Q: What does RPBE give for AgNa₃C₂O₆ (P6̄m2, no. 187) (remark: doubtful: it includes the strain energy of another functional's geometry)?
A: The alloy formation enthalpy from the P63/mmc parent compounds Na₂CO₃ and Ag₂CO₃ is -7.198 meV/atom.